| Compound | Case | Theory | Remark | O 1s binding energy relative to the average for oxygen in the defect-free film [eV] |
|---|---|---|---|---|
| InGaZnO4 (amorphous, quench rate = 3 K/ps) | O atom (neighbours Ga at 1.84 Å (which has 4 O), Ga at 1.87 Å (4 O), Zn at 1.97 Å (4 O)), defect-free, melt-quenched sample 4 | r2SCAN ΔSCF | not checked against measurements; a learned potential made the glass | 0.59 |